Computed values

formula; system; functional; remark; thermochemical threshold energy at 0 K [eV]
gas-phase ion-pair formation e⁻ + BHMeCl → BHCl⁺ + CH3⁻ + e⁻; -; r2SCAN-D4//ωB97X-D3(BJ); not checked against measurements; 12.08
the gas-phase dissociative ionization e⁻ + AsBr3 → AsBr2 + Br⁺ + 2 e⁻; -; ωB97M-V//ωB97X-D3(BJ); not checked against measurements; 14.15
reaction BFCl2(g) + e⁻ → BCl2(g) + F⁻(g); -; CCSD(T)//ωB97X-D3(BJ); not checked against measurements; 3.75
the gas-phase dissociative ionization e⁻ + YCl3(C2H4) → YCl2(C2H4) + Cl⁺ + 2 e⁻; -; r2SCAN-D4//ωB97X-D3(BJ); not checked against measurements; 17.69
the gas-phase ion-pair formation e⁻ + GeCp(OH) → GeCp⁺ + OH⁻ + e⁻; -; r2SCAN-D4//ωB97X-D3(BJ); not checked against measurements; 7.77
the gas-phase dissociative ionization e⁻ + n-C3F7 → C3F6⁺ + F + 2 e⁻; parent molecule: heptafluoropropyl radical; r2SCAN-D4//ωB97X-D3(BJ); not checked against measurements; 12.80
gas-phase ion-pair formation e⁻ + BH(OEt) → BH⁻ + OEt⁺ (rearranged) + e⁻; -; ωB97M-V//ωB97X-D3(BJ); not checked against measurements; 11.13
Pb⁺ + Cl + 2e⁻ channel of gas-phase PbCl electron ionization; -; B2GP-PLYP-D3(BJ)//ωB97X-D3(BJ); not checked against measurements; 10.23
the gas-phase dissociative ionization e⁻ + GeH(GeH3) → Ge(GeH3) + H⁺ + 2 e⁻; -; r2SCAN-D4//ωB97X-D3(BJ); not checked against measurements; 16.42
gas-phase ion-pair formation e⁻ + BEt → B⁻ + C2H5⁺ + e⁻; -; CCSD(T)//ωB97X-D3(BJ); not checked against measurements; 11.53
gas-phase dissociative electron attachment e⁻ + Hf(CF3)(OMe)3 → Hf(CF3)(OMe)2⁻ + OCH3; -; PBE0-D3(BJ)//ωB97X-D3(BJ); not checked against measurements; 4.57
gas-phase DEA channel BCl3(NH3) + e⁻ → BCl3⁻ + NH3; -; r2SCAN-D4//ωB97X-D3(BJ); not checked against measurements; 0.30